Calculated properties

r2SCAN gives P on Ca's site in CaF2 (Fm-3m) (remark: this charge state isn't settled) a local moment on the P atom (charge 0, in its PAW sphere) of 0.45 μB, a local moment on the P atom (charge -2, in its PAW sphere) of 0.37 μB and a local moment on the P atom (charge -4, in its PAW sphere) of 0.38 μB.
r2SCAN gives Li on Zn's site next to Sn on Ga's site in InGaZnO4 (P2/m) (Ga and Zn ordered in rows, charge 0) (remark: such values missed their lab check) an initial-state O 1s binding-energy shift from the perfect crystal (one atom 3.3 Å from the defect's centre) of -0.54 eV and an initial-state O 1s binding-energy shift from the perfect crystal (one atom 3.5 Å from the defect's centre) of 0.42 eV.
transition-state theory on r²SCAN+rVV10 predicts that the reaction O-H* + SiH4 → O-SiH3* + H2 (first ligand exchange) on a-SiO2 with 4.1 OH/nm² (1.45 nm² slab cell) (remark: this method missed its lab check on barriers; one patch of a glass that a learned potential made) has a log10 of the rate of crossing the barrier in s⁻¹ (from the gas at 1 Torr, per free site, 100 °C) of -12.5, a log10 of the rate of crossing the barrier in s⁻¹ (from the gas at 1 Torr, per free site, 200 °C) of -9.5, a log10 of the rate of crossing the barrier in s⁻¹ (from the gas at 1 Torr, per free site, 300 °C) of -7.5, a log10 of the rate of crossing the barrier in s⁻¹ (from the gas at 1 Torr, per free site, 400 °C) of -6.0, a log10 of the rate constant of crossing the barrier in s⁻¹ (from the adsorbed state, 100 °C) of -7.2 and a log10 of the rate constant of crossing the barrier in s⁻¹ (from the adsorbed state, 200 °C) of -3.4.
ωB97M-V/SMD//B3LYP-D4 with no outer waters gives aqueous [SbCl(OH)3]⁻ (seesaw, singlet) an intrinsic atomic orbital charge on Sb of 1.53 e, an intrinsic atomic orbital charge on the Cl ligand of -0.79 e, a mean intrinsic atomic orbital charge per hydroxide ligand of -0.58 e and an intrinsic atomic orbital charge on the most positive H of 0.382 e.
LAK on r²SCAN geometries predicts that an O atom (bonded to 2 In and 1 Ga; to 3 In and 1 Ga without the defect; 2.27 Å from the defect) at an O vacancy (charge +2; the missing O was bonded to 2 In and 1 Ga; nearest metals In at 2.0 Å, In at 2.2 Å, Ga at 2.3 Å, In at 3.6 Å and Zn at 3.8 Å) in amorphous In-Ga-Zn-O (In:Ga:Zn = 10:1:1) (remark: such values missed their lab check; a learned potential made the glass; includes a lasting rearrangement of the glass) has a quadrupole coupling C_Q of ¹⁷O of 5.45 MHz.
RPBE//rev-vdW-DF2 predicts that C2H5 overlayer on Ir(111) (simulation cell of 1.03 nm² in the surface plane) (remark: a forced packing, past saturation) has a mean formation energy per adsorbate (9.7 per nm², against CH4(g) and H2(g)) of 3.18 eV.
r²SCAN+rVV10 gives the etch step (*F)2(*O)3AlF → the surface without it + AlF3(g) (AlF3 leaving; once the site has reacted with 3 HF) on bare (0001) surface of α-Al2O3 (lateral cell area of 1.37 nm²) (remark: not checked against measurements; other bonds change too) a reaction energy (to the separated products) of 6.06 eV and a desorption energy of the gaseous product of 4.77 eV.
rev-vdW-DF2 gives MoF6(ads) on H-precovered Mo(110) with an H areal density of 5.3 × 10^14 cm⁻² (simulation cell of 1.12 nm² in the surface plane) a shortest bond from adsorbate F to surface Mo of 2.08 Å and a longest Mo-F bond length within the adsorbate of 2.16 Å.
transition-state theory on r²SCAN+rVV10 gives the reaction [C5HF6O2]* + HfCp(NMe2)3 → NMe2* + [C5HF6O2]Hf(C5H5)(NMe2)2* (HfCp(NMe2)3 = (cyclopentadienyl)tris(dimethylamido)hafnium) at a full inhibitor layer of hexafluoroacetylacetone (enol) (bound by Hhfac → C5HO2F6* + ½ H2; 2.7 per nm²) on clean Cu(111) (surface cell area 1.48 nm², p = 10 Pa) (remark: not checked against measurements; from a constrained structure, not a true saddle; with estimated vibrations) a log10 of the prefactor of the reaction from the adsorbed state in s⁻¹ (250 °C) of 12.7 and a log10 of the rate constant of the reaction from the adsorbed state in s⁻¹ (250 °C) of -8.4.
HISS gives the H-decorated Si dangling-bond defect (two Si-Si back bonds, one Si-O back bond) close to the Si(001)-HfO2 interface (in the silicon layer, 0.6 Å away from interface 2 with HfO2, bottom (001) face) (remark: one site in one model; a lower structure may be missing; the same calculation in HSE06 missed its lab check) a binding energy (positive if bound) relative to a free H atom (charge 0 before and after) of 3.65 eV, a binding energy (positive if bound) relative to a free H atom (Fermi level at the VBM of Si) of 3.18 eV, a binding energy (positive if bound) relative to a free H atom (Fermi level at mid-gap of Si) of 3.65 eV and a binding energy (positive if bound) relative to a free H atom (Fermi level at the CBM of Si) of 3.58 eV.
ωB97X-D3(BJ) predicts that gaseous WCl3(NH2) (name: amidotrichlorotungsten) has a Hirshfeld charge on the W atom of 0.51 e, a least positive Hirshfeld charge on one Cl atom of -0.17 e, a most positive Hirshfeld charge on one Cl atom of -0.16 e, a Hirshfeld charge on the amido ligand of -0.02 e, a Hirshfeld spin population on the W atom of 1.54 and a lowest Hirshfeld spin population on one Cl atom of 0.10.
ωB97M-V//ωB97X-D3(BJ) gives the electron-induced loss of a singly charged hydrogen cation from gas-phase C2F5CH2OH leaving neutral CF3CF2CHOH and 2 free electrons (parent molecule: 2,2,3,3,3-pentafluoro-1-propanol) a thermochemical threshold energy at 0 K of 17.44 eV.
HSE06 predicts that C-site Cr (CrC) in 4H-SiC (off-site Cr_C(k) center in the 4H lattice, similar to a vacancy-interstitial complex, q = +1, spin state 2S = 3) (remark: from a small supercell, whose images affect the defect strongly) has a distance from Cr to C (the nearest C among the neighbors of Cr and of its starting site) of 2.12 Å, a stretching force constant between Cr and C (the nearest C among the neighbors of Cr and of its starting site) of 6.9 eV/Å², a distance from Cr to C (the 2nd to 3rd nearest C among the neighbors of Cr and of its starting site) of 2.15 Å, a stretching force constant between Cr and C (the 2nd to 3rd nearest C among the neighbors of Cr and of its starting site) of 5.7 eV/Å², a distance from Cr to Si (the 2 nearest Si among the neighbors of Cr and of its starting site) of 2.18 Å and a stretching force constant between Cr and Si (the 2 nearest Si among the neighbors of Cr and of its starting site) of 14.5 eV/Å².
rev-vdW-DF2 predicts that the band of the antisymmetric N-H stretch of NH2 bonded to two Hf (4 modes per cell) on aminated monoclinic HfO2(001), with 3.8 bridging NH2 and 3.8 bridging OH per nm² (lateral cell size 1.1 nm²) (remark: not checked against measurements) has an infrared intensity (per cell, field normal to the surface) of 4.9 km/mol.
LDA on PBEsol geometries predicts that a random distribution of O on the N sublattice of W2N (I41/amd, tetragonal) (3.1 defects per 100 lattice sites, i.e. 9% of the N sublattice) has a density of states at the Fermi level of 0.57 states/(eV atom).
rev-vdW-DF2 on r²SCAN+rVV10 geometries predicts that the reaction Si-O + HF → Si-F + H-O of one molecule with one Si-O bond in amorphous Si36O75H6 cell representing SiO2 with one OH per six silicon atoms (for one 1.64 Å Si–O bond chosen for its low-energy transition state, attacked Si coordinated by 4 O, leaving O by 2 Si, Si–O–Si angle 120°) (remark: the same calculation in r2SCAN+rVV10 missed its lab check on reaction energies; the glass is a bond-switching model; counted from a lower form of the glass) has a reaction energy (from the free gas and the empty glass, negative if favourable) of -0.46 eV.